B3LYP-D4/C-PCM with no outer waters gives the water-solvated [Fe(NO3)3(H2O)2] complex (pentagonal bipyramidal, sextet, ligand bound by 5 O; ligand, in any protonation state: nitrate) a minimum bond distance r(Fe–O_lig) of 2.003 Å, a longest bond length from Fe to the ligand's O of 2.192 Å, a shortest iron–water bond length of 2.058 Å and a maximum Fe–O(water) bond length of 2.069 Å.